Simulation summary

MACE-MPA-0 (machine-learned potential) gives Bi1 Ge1 Te3 (R-3, no. 148) (remark: doubtful: it includes the strain energy of another functional's geometry) an enthalpy of formation of -0.19 eV/atom.
r2SCAN+rVV10 gives Hf2 Mo1 S2 Sn1 Te6 (P2/m, no. 10) a total magnetic moment per atom of 0.21 μ_B/atom.
LAK predicts that Cd3 Mg4 Mn1 S4 Te4 (Cm, no. 8) (uniaxial strain ∥ [010]: +4.5%, transverse dimensions constant) has a total magnetic moment per atom of 0.31 μ_B/atom.
PBEsol predicts that Cu1 Ir1 Mn1 Ti1 (P42/mmc, no. 131) has a total magnetic moment per atom of 0.64 μ_B/atom.
r²SCAN gives F1 Po1 Rb3 (Pm-3m, no. 221) a unit cell dimension a of 5.590 Å, a mass per unit volume of 4.604 g/cm³ and an average distance from each atom to its closest neighbor of 3.027 Å.
SCAN predicts that gamma-molybdenum monocarbide has a density of states within about 0.2 eV of the Fermi energy of 0.194 states/eV per atom and a Fermi velocity averaged over the Fermi surface of 5.861 10⁵ m/s.
HSE06+D3 predicts that C4H10 (P21/c) (-2.4% biaxial strain in the (001) plane) (remark: doubtful: two programs disagree under rVV10) has a m_e* of 2.07 m_e.
PBEsol gives Al3 As3 Ga4 N4 (Imm2, no. 44) an enthalpy of formation of -0.49 eV/atom.
HSE06 gives CaNiO3 (Pm-3m) (remark: doubtful) a maximum spin magnetic moment on a single atom of 0.777 μ_B and a Poisson's ratio from the Hill-averaged bulk and shear moduli of 0.336.
rev-vdW-DF2 gives Pt2 Se4 Te2 Ti1 (Cm, no. 8) a volume per atom of 23.0 Å³ per atom.
HSE06 predicts that Sc2TaN3O (Immm) has a volume per atom of 12.5 Å³ per atom.
r2SCAN+D3(BJ) predicts that C6H14AgN4O12 (P-1, no. 2) ((001)-plane biaxial strain: +2%, cell clamped out of plane) has an average distance from each atom to its closest neighbor of 1.118 Å, a d_min(Ag–first shell) of 2.161 Å and a longest Ag bond length in the first coordination shell of 2.191 Å.
PBEsol gives ordered GeS0.2Se0.4Te0.4 (R-3m, no. 166) (under 1 GPa) a volume per atom of 22.3 Å³ per atom.
r²SCAN predicts that Co5 Ir1 Ni1 (Cmmm, no. 65) ((100) biaxial strain, ε = +1%) (remark: doubtful) has a volume per atom of 11.4 Å³ per atom.
AM05 gives Ca2 Cu1 Fe2 (Immm, no. 71) (remark: not the ground state) a total magnetic moment per atom of 0.86 μ_B/atom.
mBJ predicts that Ba1 Bi1 La1 O6 Sr1 (Cm, no. 8) (constrained to the BaSrLaTaO6 lattice) has a m_e* of 0.57 m_e.
HSE06 gives ZnS (zinc sulfide) (P42/mnm, no. 136) a calculated electronic band gap of 3.60 eV. In the lab, ZnS (phase not stated) shows a band gap of 3.67 eV.
PBEsol predicts that Li1 Pt5 (P4/mmm, no. 123) has a volume per atom of 14.5 Å³ per atom.
PBEsol predicts that Mg4IrPtAl2 (P-6m2) (+2% biaxial strain in the (0001) plane) has a volume per atom of 17.8 Å³ per atom.
HSE06 gives Ca2 Ni1 O4 (I4/mmm, no. 139) (ferromagnetic order) (remark: doubtful: the run may have ended in a false, metastable or unconverged electronic or spin state) a maximum spin magnetic moment on a single atom of 0.120 μ_B.
PBEsol gives HfTi3Si2Ge2 (Pm) (+0.5% uniaxial strain along [001]) a calculated electronic band gap of 0.00 eV.
HSE06 predicts that a 2D sheet of ordered SnSe0.5Te0.5 (-1% in-plane biaxial strain) has a calculated lowest direct band-gap energy E_dir of 1.182 eV, a direction-averaged hole mass m_h (harmonic mean) of 0.158 m_e, a strain energy of 1.698 meV/atom and a mean in-plane 2D stress (positive = tensile) of -0.521 N/m.
PBEsol gives LiO2 (Pa-3) (at 2.5 GPa) a density of states within about 0.4 eV of the Fermi energy of 1.160 states/eV per atom.
PBEsol predicts that ordered Zn0.5Cd0.5S0.5Se0.25Te0.25 (Aem2, no. 39) has a direction-averaged hole mass m_h (harmonic mean) of 0.453 m_e, a median ħω of optical transitions of 4.896 eV and a total-energy difference E − E(ordered C2) of 7.277 meV/atom.
HSE06 gives Cl5 K2 Ni1 (I4mm, no. 107) a volume per atom of 28.6 Å³ per atom.
PET-OMat-S (machine-learned potential) predicts that ordered Cd0.375Zn0.625Se0.5Te0.5 (R3m, no. 160) has an enthalpy of formation of -0.53 eV/atom.
r²SCAN gives FePdSb (P4/nmm) a total magnetic moment per atom of 0.95 μ_B/atom.
rVV10 predicts that ordered Ga0.875Al0.125Se (P3m1, no. 156) has an enthalpy of formation of -0.58 eV/atom.
HSE06 gives Co2 Hg1 Rh1 Sc4 (R-3m, no. 166) ((0001) biaxial strain, ε = -2.4%) a total magnetic moment per atom of 0.32 μ_B/atom.
HSE06 predicts that Hf2Ti4NiSb (Pm) (-0.8% biaxial strain in the (100) plane) has a calculated electronic band gap of 0.00 eV.
r²SCAN gives Ti4CoAu3 (P4/mmm) a density of states within about 0.2 eV of the Fermi energy of 0.769 states/eV per atom, a DOS spin polarization near E_F of 32.54 % and a maximum spin magnetic moment on a single atom of 1.476 μ_B.
SOGGA11 predicts that Bi2 Ca5 O2 (P4/mmm, no. 123) ((001) biaxial strain, ε = +2.4%) has a median ħω of optical transitions of 3.773 eV, a strain energy of 7.606 meV/atom and a mean in-plane stress σ_∥ (positive = tensile) of 2.185 GPa.